First-principles data

HSE06 predicts that a Li interstitial in cubic carbon (space group Fd3̄m, No. 227) (in the energetically most favorable arrangement on its migration route) (remark: the same calculation in r2SCAN missed its lab check) has a defect relaxation volume in charge state +1 at EF = E_VBM of 5.3 Å^3 and a relaxation volume ΔV_rel of the +1 charge state, Fermi energy at the conduction band edge of 6.1 Å^3.
RPBE predicts that substitutional Mo in bcc tantalum (remark: the same calculation in PBEsol missed its lab check) has a trace of the relaxation volume tensor of -3.0 Å^3, a formation energy sensitivity to equibiaxial tensile strain in the (110) plane, ∂E_form/∂ε of 34 meV/% and a ∂E_form/∂ε for [100] uniaxial loading with free lateral relaxation, tensile strain positive of 8 meV/%.
r2SCAN (VASP) gives Ge_Sc at the (111) APB in cubic scandium trialuminide (space group Pm3̄m, No. 221) (R = 1/2[11̄0]) a relaxation volume far from the fault of 1.2 Å^3.
DD-r2SCAN predicts that a complex of a F interstitial and an O interstitial in germanium (minimum-energy configuration at every charge state) has a defect relaxation volume in charge state -1 at EF = E_VBM of 16.7 Å^3, a relaxation volume ΔV_rel of the -1 charge state, Fermi energy at the conduction band edge of 8.9 Å^3, a min. slope of formation energy vs. (001) biaxial tensile strain across orientational variants of the defect, q = -1, EF = VBM of -108 meV/%, a (dE_f/dε_∥)_max over orientations, (001) biaxial strain, tension positive, q = -1, EF = E_VBM of -96 meV/%, a rate of change of the formation energy with uniaxial-stress tensile strain along [110], q = -1, Fermi energy at the valence band edge, lowest value over orientations of -91 meV/% and a max. dE_f/dε over orientations (uniaxial stress ∥ [110], tensile ε > 0, q = -1, EF = E_VBM) of -3 meV/%.
RPBE gives Zr replacing Al in C16 copper dialuminide (remark: not checked against measurements) a trace of the relaxation volume tensor of 6.5 Å^3, a formation energy sensitivity to equibiaxial tensile strain in the (001) plane, ∂E_form/∂ε of 29 meV/% and a ∂E_form/∂ε for [100] uniaxial loading with free lateral relaxation, tensile strain positive of 9 meV/%.
PBEsol gives a Na interstitial in indium phosphide (in the energetically most favorable arrangement on its migration route) (remark: the same calculation in r2SCAN missed its lab check) a defect relaxation volume in charge state +1 at EF = E_VBM of 17.1 Å^3 and a relaxation volume ΔV_rel of the +1 charge state, Fermi energy at the conduction band edge of 30.0 Å^3.
PBEsol gives a Mg interstitial in gallium phosphide (in the energetically most favorable arrangement on its migration route) (remark: not checked against measurements) a defect relaxation volume in charge state +2 at EF = E_VBM of 20.1 Å^3 and a relaxation volume ΔV_rel of the +2 charge state, Fermi energy at the conduction band edge of 13.4 Å^3.
PBEsol predicts that substitutional Ge in copper (remark: this method missed its lab check) has a trace of the relaxation volume tensor of 3.5 Å^3, a formation energy sensitivity to equibiaxial tensile strain in the (111) plane, ∂E_form/∂ε of -47 meV/% and a ∂E_form/∂ε for [100] uniaxial loading with free lateral relaxation, tensile strain positive of -6 meV/%.
r²SCAN gives off-center Si on the Ta site in hexagonal tantalum disilicide (space group P6₂22, No. 180) an Ω_rel (supercell size: 243 sites) of 1.2 Å^3, a nearest defect atom–Si distance of 2.38 Å, a Si defect-atom offset from the site center, Δr of 0.71 Å and a QTAIM charge of the Si defect atom of -0.11 e.
HSE06 predicts that a complex of As replacing N and As replacing N in gallium nitride (minimum-energy configuration at every charge state) (remark: not checked against measurements) has a defect relaxation volume in charge state +2 at EF = E_VBM of 32.5 Å^3, a relaxation volume ΔV_rel of the +2 charge state, Fermi energy at the conduction band edge of 44.7 Å^3, a change in formation energy per unit tensile biaxial strain in the (001) plane for charge state +2 with the Fermi level at the valence band maximum of -511 meV/%, a rate of change of the formation energy with uniaxial-stress tensile strain along [100], q = +2, Fermi energy at the valence band edge, lowest value over orientations of -257 meV/% and a max. dE_f/dε over orientations (uniaxial stress ∥ [100], tensile ε > 0, q = +2, EF = E_VBM) of -6 meV/%.
PBEsol gives Mo replacing Ti in C54 titanium disilicide (space group Fddd, No. 70) (remark: not checked against measurements) a trace of the relaxation volume tensor of -2.6 Å^3, a formation energy sensitivity to equibiaxial tensile strain in the (001) plane, ∂E_form/∂ε of 40 meV/% and a ∂E_form/∂ε for [100] uniaxial loading with free lateral relaxation, tensile strain positive of 17 meV/%.
r²SCAN gives a Pt interstitial in aluminum nitride (in the energetically most favorable arrangement on its migration route) (remark: not checked against measurements) a relaxation volume of the defect with charge 0 of 19.7 Å^3.
r²SCAN gives a complex of F replacing O and a vacancy on the Zr sublattice in monoclinic zirconium dioxide (space group P2₁/c, No. 14) (minimum-energy configuration at every charge state) (remark: not checked against measurements) a defect relaxation volume in charge state -3 at EF = E_VBM of 8.6 Å^3, a relaxation volume ΔV_rel of the -3 charge state, Fermi energy at the conduction band edge of 8.2 Å^3, a change in formation energy per unit tensile biaxial strain in the (001) plane for charge state -3 with the Fermi level at the valence band maximum of -166 meV/% and a ∂E_form/∂ε for [100] uniaxial loading with free lateral relaxation, tensile strain positive, charge -3, Fermi energy at the VBM of -150 meV/%.
HSEsol predicts that Fe replacing Si in low quartz (silica) (minimum-energy configuration at every charge state) (remark: not checked against measurements) has a defect relaxation volume in charge state +1 at EF = E_VBM of -5.6 Å^3 and a relaxation volume ΔV_rel of the +1 charge state, Fermi energy at the conduction band edge of 11.1 Å^3.
r²SCAN predicts that a Cl interstitial in cubic triniobium aluminide (space group Pm3̄n, No. 223) (remark: the lattice has imaginary phonons in one or more functionals; a host atom left its site as it relaxed; may depend on the cell's size; another form has nearly the same energy) has an Ω_rel (supercell size: 216 sites) of 21.4 Å^3, a nearest defect atom–Al distance of 2.16 Å and a QTAIM charge of the Cl defect atom of -1.19 e.
HSE06 predicts that an O self-interstitial in baddeleyite-type hafnia (minimum-energy configuration at every charge state) (remark: not checked against measurements) has a defect relaxation volume in charge state -2 at EF = E_VBM of 2.4 Å^3, a relaxation volume ΔV_rel of the -2 charge state, Fermi energy at the conduction band edge of 2.3 Å^3, a change in formation energy per unit tensile biaxial strain in the (001) plane for charge state -2 with the Fermi level at the valence band maximum of -6 meV/% and a ∂E_form/∂ε for [100] uniaxial loading with free lateral relaxation, tensile strain positive, charge -2, Fermi energy at the VBM of -3 meV/%.
r²SCAN gives off-center H on the Al site in monoclinic CuAl (space group C2/m, No. 12) (Al(2d) site, cell angle β = 125°) an Ω_rel (supercell size: 240 sites) of -4.7 Å^3, a nearest defect atom–Cu distance of 1.65 Å, a H defect-atom offset from the site center, Δr of 1.23 Å and a QTAIM charge of the H defect atom of -0.48 e.
HSEsol predicts that a complex of Cu replacing Zn and F replacing O in zinc oxide (minimum-energy configuration at every charge state) (remark: not checked against measurements) has a relaxation volume of the defect with charge 0 of 5.1 Å^3, a strain derivative of the formation energy in charge state 0 under tensile biaxial strain in the (001) plane of -81 meV/%, a minimum ∂E_form/∂ε over orientations, uniaxial tension along [100] with lateral relaxation, charge state 0 of -24 meV/% and a maximum ∂E_form/∂ε over orientations, uniaxial tension along [100] with lateral relaxation, charge state 0 of -21 meV/%.
r²SCAN gives N on O's site next to a vacancy of O in rutile GeO2 (space group P42/mnm) (in its lowest form at each charge) (remark: not checked against measurements) a defect relaxation volume in charge state +1 at EF = E_VBM of 3.6 Å^3, a relaxation volume ΔV_rel of the +1 charge state, Fermi energy at the conduction band edge of 11.9 Å^3, a change in formation energy per unit tensile biaxial strain in the (001) plane for charge state +1 with the Fermi level at the valence band maximum of -63 meV/% and a ∂E_form/∂ε for [100] uniaxial loading with free lateral relaxation, tensile strain positive, charge +1, Fermi energy at the VBM of -17 meV/%.
r²SCAN gives a complex of a H interstitial and a H interstitial in corundum (aluminum oxide) (minimum-energy configuration at every charge state) (remark: not checked against measurements) a relaxation volume of the defect with charge 0 of 4.8 Å^3, a strain derivative of the formation energy in charge state 0 under tensile biaxial strain in the (001) plane of -149 meV/%, a minimum ∂E_form/∂ε over orientations, uniaxial tension along [100] with lateral relaxation, charge state 0 of -57 meV/% and a maximum ∂E_form/∂ε over orientations, uniaxial tension along [100] with lateral relaxation, charge state 0 of -48 meV/%.
r²SCAN gives Sc replacing Co in fluorite-type cobalt disilicide (space group Fm3̄m, No. 225) (remark: not checked against measurements) a trace of the relaxation volume tensor of 15.9 Å^3, a biaxial strain coefficient of the defect formation energy ((001) plane, tensile positive), lowest value over all orientations of -468 meV/%, a largest (most positive or least negative) strain derivative of the formation energy among defect orientations, (001) biaxial tension of -1 meV/%, a dE_f/dε for uniaxial stress ∥ [100] (ε > 0 in tension, min. over orientations) of -146 meV/% and a dE_f/dε for uniaxial stress ∥ [100] (ε > 0 in tension, max. over orientations) of 145 meV/%.
PBEsol predicts that interstitial Si in PtSi (space group Pnma) (remark: the crystal distorts easily, so it may depend on the cell; a host atom left its site as it relaxed) has an Ω_rel (supercell size: 192 sites) of 22.0 Å^3 and a nearest defect atom–Si distance of 2.20 Å.
DD-r2SCAN predicts that P replacing S in zincblende zinc sulphide (minimum-energy configuration at every charge state) (remark: not checked against measurements) has a defect relaxation volume in charge state +1 at EF = E_VBM of 17.2 Å^3, a relaxation volume ΔV_rel of the +1 charge state, Fermi energy at the conduction band edge of 27.1 Å^3, a min. slope of formation energy vs. (001) biaxial tensile strain across orientational variants of the defect, q = +1, EF = VBM of -113 meV/%, a (dE_f/dε_∥)_max over orientations, (001) biaxial strain, tension positive, q = +1, EF = E_VBM of 20 meV/%, a rate of change of the formation energy with uniaxial-stress tensile strain along [110], q = +1, Fermi energy at the valence band edge, lowest value over orientations of -58 meV/% and a max. dE_f/dε over orientations (uniaxial stress ∥ [110], tensile ε > 0, q = +1, EF = E_VBM) of 47 meV/%.
PBEsol gives Rh replacing Ti in titanium nitride (remark: not checked against measurements) a trace of the relaxation volume tensor of 1.7 Å^3, a formation energy sensitivity to equibiaxial tensile strain in the (001) plane, ∂E_form/∂ε of -51 meV/% and a ∂E_form/∂ε for [100] uniaxial loading with free lateral relaxation, tensile strain positive of -21 meV/%.
r²SCAN predicts that substitutional Ge in gold (remark: the same calculation in PBEsol missed its lab check) has a trace of the relaxation volume tensor of 0.6 Å^3, a formation energy sensitivity to equibiaxial tensile strain in the (111) plane, ∂E_form/∂ε of -3 meV/% and a ∂E_form/∂ε for [100] uniaxial loading with free lateral relaxation, tensile strain positive of 0 meV/%.
r²SCAN gives a complex of a H interstitial and a N interstitial in silicon (minimum-energy configuration at every charge state) a relaxation volume of the defect with charge 0 of 14.0 Å^3, a biaxial strain coefficient of the defect formation energy ((001) plane, tensile positive), lowest value over all orientations, charge state 0 of -110 meV/%, a max. slope of formation energy vs. (001) biaxial tensile strain across orientational variants of the defect, charge 0 of -105 meV/%, a minimum ∂E_form/∂ε over orientations, uniaxial tension along [110] with lateral relaxation, charge state 0 of -114 meV/% and a maximum ∂E_form/∂ε over orientations, uniaxial tension along [110] with lateral relaxation, charge state 0 of 11 meV/%.
r²SCAN gives an Al self-interstitial in cubic Zr₃Al (space group Pm3̄m, No. 221) (interstitial void site, not a split interstitial, lowest-energy configuration found) an Ω_rel (supercell size: 108 sites) of 25.1 Å^3 and a Bader charge on the interstitial Al atom of -1.58 e.
r²SCAN gives a Ge interstitial in anatase (titanium dioxide) (in the energetically most favorable arrangement on its migration route) (remark: not checked against measurements) a defect relaxation volume in charge state +4 at EF = E_VBM of 16.7 Å^3 and a relaxation volume ΔV_rel of the +4 charge state, Fermi energy at the conduction band edge of 14.5 Å^3.
RPBE gives Ge replacing Al in B2 nickel monoaluminide (remark: not checked against measurements) a trace of the relaxation volume tensor of 0.8 Å^3, a formation energy sensitivity to equibiaxial tensile strain in the (001) plane, ∂E_form/∂ε of -5 meV/% and a ∂E_form/∂ε for [100] uniaxial loading with free lateral relaxation, tensile strain positive of -2 meV/%.
PBEsol gives Re on Co's site in B20 CoSi (space group P213) (remark: not checked against measurements) a trace of the relaxation volume tensor of 8.3 Å^3, a solute local moment of 0.0 μ_B, a change in total magnetic moment due to the defect of 0.0 μ_B, a formation energy sensitivity to equibiaxial tensile strain in the (001) plane, ∂E_form/∂ε of -152 meV/% and a ∂E_form/∂ε for [100] uniaxial loading with free lateral relaxation, tensile strain positive of -55 meV/%.
HSE06 gives W on Ga's site in InGaZnO4 (space group P2/m) (with its cations ordered, in its lowest form at each charge) (remark: not checked against measurements) a defect relaxation volume in charge state +2 at EF = E_VBM of 11.5 Å^3 and a relaxation volume ΔV_rel of the +2 charge state, Fermi energy at the conduction band edge of 18.9 Å^3.
r²SCAN gives interstitial Cu in Cu2Al3 (space group P-3m1) an Ω_rel (supercell size: 180 sites) of 5.1 Å^3, a nearest defect atom–Al distance of 2.56 Å and a QTAIM charge of the Cu defect atom of -1.31 e.